* amorphous InGaZnO4 of low density (5.53 g/cm³), O atom (of a hydroxyl; neighbours In at 2.06 Å (which has 5 O), In at 2.10 Å (6 O); H at 0.988 Å; 0.99 Å from the defect) at interstitial H (charge +1; as a hydroxyl; nearest metals In at 2.6 Å, In at 2.6 Å, Ga at 2.8 Å, Zn at 3.1 Å and In at 3.1 Å), 1 eV broadening, energy scale calibrated to ZnO's measured peak: r²SCAN with half a core hole (remark: not checked against measurements; a learned potential made the glass; includes a lasting rearrangement of the glass) peak cross-section of the O K-edge absorption (1st of 3 peaks) 0.73 Mb, peak cross-section of the O K-edge absorption (2nd of 3 peaks) 1.46 Mb, peak cross-section of the O K-edge absorption (3rd of 3 peaks) 0.48 Mb
* amorphous In-Ga-Zn oxide (In:Ga:Zn = 2:1:3), O atom (neighbours In at 2.13 Å (which has 5 O), In at 2.16 Å (5 O), In at 2.23 Å (6 O), In at 2.27 Å (6 O); 2.84 Å from the defect) at an O vacancy (charge 0; the missing O was bonded to 1 In, 1 Ga and 1 Zn; nearest metals Ga at 1.7 Å, Zn at 1.7 Å, In at 2.2 Å, In at 3.0 Å and Zn at 3.3 Å), 1 eV broadening, energy scale calibrated to ZnO's measured peak: r²SCAN with half a core hole (remark: not checked against measurements; a learned potential made the glass) peak cross-section of the O K-edge absorption (1st of 2 peaks) 0.89 Mb, peak cross-section of the O K-edge absorption (2nd of 2 peaks) 1.29 Mb
* amorphous ternary oxide containing gallium and zinc in a mole ratio of 2 to 1, O atom (neighbours Ga at 1.89 Å (which has 4 O), Ga at 1.92 Å (4 O), Ga at 1.94 Å (4 O); 2.19 Å from the defect) at an O vacancy (charge +2; the missing O was bonded to 3 Ga; nearest metals Ga at 1.7 Å, Ga at 1.9 Å, Ga at 2.5 Å, Ga at 3.3 Å and Zn at 3.3 Å), broadened by 1 eV, energy scale aligned to the experimental peak of ZnO: LAK with a full core hole on r²SCAN geometries (remark: not checked against measurements; a learned potential made the glass; includes a lasting rearrangement of the glass) peak cross-section of the O K-edge absorption (1st of 2 peaks) 1.40 Mb, peak cross-section of the O K-edge absorption (2nd of 2 peaks) 0.59 Mb
* a-InGaZnO (In:Ga:Zn = 1:3:6), O atom (neighbours Ga at 1.82 Å (which has 4 O), Zn at 1.98 Å (4 O), In at 2.06 Å (4 O)), melt-quench model no. 7, without defects, 1 eV smearing, energy calibration from the experimental ZnO peak position: r²SCAN with a full core hole (remark: not checked against measurements; a learned potential made the glass) peak cross-section of the O K-edge absorption (1st of 2 peaks) 0.88 Mb, peak cross-section of the O K-edge absorption (2nd of 2 peaks) 1.21 Mb